First-principles data

| Compound | Symmetry | Theory | Result |
|---|---|---|---|
| Ga$_2$Au$_5$Ge$_2$ | C2/m | r2SCAN meta-GGA | interband imaginary permittivity ε″ at 3 eV 9.5; interband imaginary permittivity ε″ at 5 eV 5.0 |
| AuSc$_2$Y | Immm | r2SCAN meta-GGA | ω$_p$ 3.47 eV; RMS Fermi velocity 3.71 ×10⁵ m/s; λ × ρ$_0$ 16.5 ×10⁻¹⁶ Ω m²; lowest plasma frequency ω$_p$ 2.93 eV; highest plasma frequency ω$_p$ in any direction 4.12 eV; ρ × λ (best axis) 13.9 ×10⁻¹⁶ Ω m² |
| NbZrFeCaO$_7$ | C2/c | r2SCAN+U | oxygen 2p occupation number per atom 5.0; mean energy of the filled oxygen 2p states measured from the valence band edge -2.71 eV |
| CuMgCa$_2$Ba | P4/mmm | r2SCAN meta-GGA | density of states at the Fermi level 0.72 per eV per atom |